Calculated properties

Ru3TiCN3 (P3m1) | PET-OMat-S (machine-learned potential) | energy of formation: 0.14 eV/atom
CSi3 (C2) | r²SCAN | energy of formation: 0.43 eV/atom